DFT results

Task: estimate the DFT-HSE06 result for trigonal yttrium gold aluminum silicide Y3AuAl3Si2 (P31m).
Answer: mean density of states in a window of roughly ±0.4 eV centred on E_F 0.368 states/eV per atom

Task: estimate the DFT-r2SCAN result for the orthorhombic ruthenium chromium phosphide RuCrP2 (110) surface (Pmc21) (8.1 Å slab).
Answer: magnetic moment per atom 0.7 μB per atom

Q: What does DFT-PBEsol give for cubic Mo-Ru compound Mo3Ru (Pm-3n)?
A: The mean density of states in a window of roughly ±0.4 eV centred on E_F is 1.073 states/eV per atom.

Task: estimate the DFT (LDA) result for a neutral S antisite on the Se site (site 3 of 3) in trigonal Ga8S5Se3 (P3m1) (supercell size: 48 atoms, reference: pure elements) (remark: doubtful: it includes the strain energy of another functional's geometry).
Answer: ΔE_f -0.4 eV

Q: What does DFT-PBEsol give for the monoclinic rubidium thallium cadmium selenide RbTlCdSe2 (010) surface (C2/m) (6.6 Å slab)?
A: The average nearest-neighbor distance is 2.806 Å, the vertical distance between the film's topmost and bottommost nuclei is 4.981 Å and the smallest interatomic separation is 2.577 Å.

Q: What does r2SCAN+SOC give for Ag-site Hg in rhombohedral Mg-Pd-Ag compound Mg4PdAg2 (R-3m) (substitution level 1/8)?
A: The ΔE_sub is -0.5 eV.

Q: What does DFT (LDA) give for the cubic Sc-Ru-Bi compound ScRu2Bi (110) surface (Fm-3m) (6.8 Å slab) (remark: doubtful: it includes the strain energy of another functional's geometry)?
A: The E_surf is 1.9 J/m².

Q: What does SOGGA give for rhombohedral Ca-Pd-Cu-Zn compound CaPdCuZn (R3m)?
A: The mean density of states in a window of roughly ±0.4 eV centred on E_F is 0.421 states/eV per atom.

Task: estimate the rev-vdW-DF2 result for Cu-site Nb in orthorhombic barium copper oxide Ba2CuO3 (Immm) (substitution level 1/5) (remark: doubtful: it includes the strain energy of another functional's geometry).
Answer: ΔE_sub -3.2 eV

Q: What does HSE12s give for orthorhombic Mg-Zr-In compound MgZr2In5 (Pbam)?
A: The mean density of states in a window of roughly ±0.4 eV centred on E_F is 0.349 states/eV per atom.

Task: estimate the MACE-MPA-0+D3(BJ) (machine-learned potential) result for trigonal Hf4SSeTe6 (P3m1).
Answer: formation energy -1.0 eV per atom

Q: What does SCAN+rVV10 give for a slab model of the (110) surface of Ta-Nb-V-W compound TaNbVW (with a thickness of about 11 Å)?
A: The mean density of states in a window of roughly ±0.2 eV centred on E_F is 1.169 states/eV per atom.